{"compound": "Nb2V2C3", "space_group": "No. 12", "system": "isolated Os impurity", "method": "r²SCAN", "enthalpy of dissolution per Os atom [eV]": 1.57, "solution energy of Os referenced to its chemical potential at saturation [eV]": 2.25, "volume change per Os solute atom [Å³]": 1.0}